the bond scission of adsorbed RuH(PF3)4 that gives Ru(PF3)4* and H* on ruthenium (0001) was studied in rev-vdW-DF2 (remark: this method puts whole depositions too far uphill; a bond is so stretched that an adsorbate may be little more than its pieces), where its ΔE of reaction with adsorbates at infinite separation equals -0.33 eV.

Within r2SCAN + Boltzmann transport, orthorhombic Ca2MgPt2 (Immm, No. 71) (remark: this method missed its lab check) is found to have a phonon-limited electrical resistivity along a at 373 K of 10.3 micro-ohm cm, a phonon-limited electrical resistivity along b at 373 K of 10.7 micro-ohm cm, an electrical resistivity due to phonon scattering at 373 K, current along c of 16.1 micro-ohm cm and a directionally averaged electron-phonon resistivity at 373 K of 11.9 micro-ohm cm.

the reaction CH3F* → CH3* + F* on Rh(211) was studied in rev-vdW-DF2 (remark: not checked against measurements), where its ΔE of reaction with adsorbates at infinite separation equals -1.15 eV.

Within HSE06, the point defect Na_Si in α-quartz silica (remark: the host's gap may be too narrow) is found to have an E(+/-) - E_VBM of 2.92 eV, an E_CBM - E(+/-) of 4.89 eV, an E(-/3-) - E_VBM of 4.62 eV and an E_CBM - E(-/3-) of 3.19 eV.

the gas-phase dissociation Rh(O)H → RhH + O was studied in B2GP-PLYP-D3(BJ)//ωB97X-D3(BJ) (remark: not checked against measurements), where its ΔE_diss(0 K) equals 3.98 eV.

Within a collision-limit estimate on ωB97M-V//PBE0-D3(BJ), the gas-phase reaction InH2(SiMe3) → InH2 + SiMe3 (remark: not checked against measurements) is found to have a log10 of an upper bound on the high-pressure rate constant in s⁻¹ at 200 °C of -12.1, a log10 of an upper bound on the high-pressure rate constant in s⁻¹ at 300 °C of -7.0 and a log10 of an upper bound on the high-pressure rate constant in s⁻¹ at 400 °C of -3.5.

The reaction Si-O + NH3 → Si-NH2 + H-O of one molecule with one Si-O bond in amorphous MgSiO3 (at one 1.56 Å bond picked for a low transition state and for a low product, with the attacked Si bonded to 4 O, and the leaving O to 1 Si and 1 Mg at an angle of 135° to the bond) was studied in r2SCAN+rVV10 (remark: a learned potential made the glass), where its calculated HOMO–LUMO gap at Γ of the initial molecule-free cell equals 4.24 eV and its calculated Eg(Γ) of the cell in the reactant complex equals 4.41 eV.

Within HSE06 + transition-state theory with r2SCAN prefactors, oxygen vacancy in 2:1:3 amorphous In-Ga-Zn oxide (In:Ga:Zn cation ratio) (mean across sites) (remark: a learned potential made the glass; not checked against measurements) is found to have a log10 vacancy hopping rate [s⁻¹], lowest-Ea jump, charge +2, 100 °C of 5.6, a log10 vacancy hopping rate [s⁻¹], lowest-Ea jump, charge +2, 250 °C of 7.7 and a log10 vacancy hopping rate [s⁻¹], lowest-Ea jump, charge +2, 400 °C of 8.8.

an adatom of Au on free-standing monolayer WS2 (2H) under 2% biaxial compression was studied in r2SCAN+rVV10 (remark: not checked against measurements), where its binding energy of the free neutral atom to the sheet (positive if bound) equals 0.96 eV.

An ordered monolayer of the carboxylic acid C13H26O2 (R-COOH → RCOO* + ½ H2, R = dodecyl) on adsorbate-free W(110) surface was studied in r2SCAN+rVV10 on rev-vdW-DF2 geometries (remark: this kind of calculation missed its lab check; at one density or more, a carboxylate has bent over, and binds through its carbon too; at one density or more, a packing with broken molecules is lower, so the layer may not last), where its surface coverage that minimizes the energy per molecule (out of 3.54, 4.04 and 4.72) equals 3.54 molecules/nm².

a two-atom system of uncharged N and Cu in free space (ΔE = E_pair − ΣE_atom, lowest electronic state identified) was studied in scalar-relativistic LDA (remark: not checked against measurements), where its E_int at R = 0.9 Å equals 38.32 eV, its E_int at R = 1 Å equals 21.55 eV, its E_int at R = 1.1 Å equals 11.05 eV, its E_int at R = 1.2 Å equals 4.573 eV, its E_int at R = 1.3 Å equals 0.706 eV and its E_int at R = 1.4 Å equals -1.483 eV.

Within r2SCAN, the point defect Hg_Hf in monoclinic hafnium oxide (P21/c, No. 14) (in the q = -2 charge state) (remark: such values missed their lab check) is found to have an O 1s BE shift vs. defect-free bulk in the initial-state approximation (single atom 2.5 Å from the defect centre, higher-valued of 2 environments at this distance) of -0.78 eV, an O 1s EB(defective) − EB(pristine) in the initial-state picture for an atom 3.6 Å from the defect centre of -0.43 eV and an O 1s EB(defective) − EB(pristine) in the initial-state picture for an atom 4.6 Å from the defect centre of -0.60 eV.

Within PBEsol ΔSCF on r2SCAN+rVV10 geometries, an N atom (bonded to 3 Ti of the surface) of adsorbed atomic N on TiN(111), with a full layer of O in the places of the next N, and H on one O in three (coverage 1.08 per nm²) (remark: not checked against measurements; an idealized termination; a bond of the surface opens) is found to have a ΔBE(N 1s) vs. N bonded to 3 H in gas-phase NH3, after adding the work function Φ of the adsorbate-free surface of -5.78 eV.

The reaction Si-Si + HCl → Si-Cl + H-Si of one molecule with one Si-Si bond in hydrogenated amorphous SiC with 42 atomic percent hydrogen (simulated as Si40C44H60) (at one 2.39 Å bond picked as typical, with the attacked Si bonded to 2 C and 2 Si, and the leaving Si to 1 H, 2 C and 1 Si at angles of 98°, 116° and 116° to the bond) was studied in r2SCAN+rVV10 (remark: barely checked against measurements; the glass is a bond-switching model; probably about 0.2 eV too low, to judge by coupled cluster on molecules), where its transition state energy ETS (referenced to the free gas and pristine glass) equals 1.24 eV and its energy barrier relative to the most stable pre-reaction complex at the bond equals 1.05 eV.

Within ωB97M-V/C-PCM//B3LYP-D4, Si-Si bond oxidation by peracetic acid in water (Si cluster model SiH(SiH3)2-SiH3) (single-step oxidation in 1 M etchant, 3 extra water molecules treated explicitly) (remark: this method missed its lab check) is found to have a complexation free energy at 25 °C (reactant complex minus separated reactants) of 31.9 kJ mol⁻¹, a Gibbs energy of the transition state relative to the separated reactants (2 Si-O bonds form, Si-Si breaks, O-O breaks and 2 H transfers, 25 °C) of 121.2 kJ/mol and a ΔG of the product complex vs. separated reactants (25 °C) of -449.2 kJ mol⁻¹.

Within ωB97X-D3(BJ), gaseous Si(NMe2)(OMe)3⁺ (doublet, cation of: (dimethylamino)trimethoxysilane) is found to have a zero-point vibrational energy (ZPVE) of 5.757 eV.